At the r2SCAN for the defects, against the other code's G0W0 band edges level, MgIn2N2 in R-3m shows a p-type doping limit above G0W0's valence-band top of 0.51 eV and a n-type doping limit below G0W0's conduction-band bottom of -0.75 eV.

At the r2SCAN+rVV10, from the optical spectrum level, Ac3SnSe2 in P-3m1 shows a plasma energy of the free electrons of 2.92 eV.

According to r2SCAN+rVV10, the Ag2TeS2 (20-1) surface in C2/m (remark: perhaps lowered by a distortion) has a surface energy of 0.33 J/m².

According to HSEsol, RbNbO3 in P4mm has a formation energy of -2.60 eV per atom.

According to r²SCAN, Mg3Ge9B36C in R3m has a static dielectric constant of 18.2.

At the G0W0@r2SCAN, before the exciton level, K3LaTe2O9 in P6_3/mmc shows a theoretical band gap by G0W0, before the exciton of 5.72 eV.

According to HSE06, lead metatantalate in C2/c has a theoretical least direct gap of 4.49 eV, a theoretical band gap with spin-orbit coupling of 4.40 eV, a density of 9.28 g/cm³ and an energy above competing phases of 12 meV/atom.

According to r²SCAN, chalcopyrite copper gallium ditelluride has a hydrostatic piezoelectric coefficient of 0.0 pC/N, a largest piezoelectric shear coefficient of 3.3 pC/N and a largest coupling of a shear thickness vibration of 0.3 %.

According to HSE06, Mg30CdZnO32 in P4/mmm has a theoretical band gap with spin-orbit coupling of 5.73 eV, a density of 3.90 g/cm³ and an energy above competing phases of 17 meV/atom.

According to r2SCAN, of the electrons alone, at long wavelengths, Mg3Hg2Se5 in I-4m2 has a birefringence of 0.176 and a refractive index of 2.519.

At the r²SCAN level, Zr3Ge2 in P4/mbm shows a shear modulus of 85 GPa and a Young's modulus of 210 GPa.

According to r2SCAN+U+rVV10, CsTlMnCl4 in P4/nmm has a bulk modulus of 27 GPa.

According to r2SCAN, harmonic, pyrochlore Lu2V2O7 in Fd-3m (element: Lu) has a lowest optical phonon at Γ (negative if imaginary) by r2SCAN of -65 cm⁻¹, a highest phonon at Γ without the LO shift by r2SCAN of 721 cm⁻¹, a lowest phonon among the waves that double the cell (negative if imaginary) by r2SCAN of -180 cm⁻¹, a most imaginary phonon (negative, or 0 if there is none) by r2SCAN of -180 cm⁻¹ and a top of the phonon spectrum by r2SCAN of 745 cm⁻¹.

According to r²SCAN, Li2CuGa in F-43m has a net magnetic moment of 0.00 μB per atom.

According to PBEsol-1/2, gallium sesquitelluride in Cc has an excess of the least direct gap over the band gap in PBEsol-1/2 of 0.07 eV.

According to r²SCAN, the Nb7Mo2 (121) surface in Immm has a work function of 4.07 eV.